DFT results

crystal; space group; system; method; carbon-13 contact hyperfine coupling [MHz]; ¹³C anisotropic hyperfine parameter b (A∥ = a + 2b) [MHz]; N↑ − N↓ in the atom's Voronoi cell [electrons]
4H-SiC; P63mc; Si on C's site next to Si on C's site, 4H polytype, charge +1, spin 1/2, on the hexagonal site of C and the hexagonal site of C, about Cs symmetry, nucleus: C with 4 Si at 1.81 to 1.92 Å, 3.21 Å from the atom with the most spin; DD-PBE0 on HSE06 geometries; 0.73; 2.70; 0.022